DFT results

SiO$_2$ on strained Si$_{0.75}$Ge$_{0.25}$(001), lattice-matched in-plane to Si, Si dangling bond (backed by two Si and one Ge, a model of the Pb1 centre) with added S near the interface, at a depth of 1.0 Å in the Si$_{0.75}$Ge$_{0.25}$ from interface 1 by DFT-HSE06 (remark: one site in one model; a lower structure may be missing; the passivant also bonds to other atoms; its rebonding leaves an atom further out short of a bond; its depth differs with its charge; this method missed its lab check) → (+1/0) charge transition level above the VBM of Si$_{0.75}$Ge$_{0.25}$ 0.02 eV, (0/-1) charge transition level above the VBM of Si$_{0.75}$Ge$_{0.25}$ 0.78 eV